crystal & system & functional & maximum O-Ti-O angle [deg] \\
\hline
gaseous Ti(OMe)4(NHMe2) & name: (dimethylamine)tetramethoxotitanium & ωB97X-D3(BJ) & 121 \\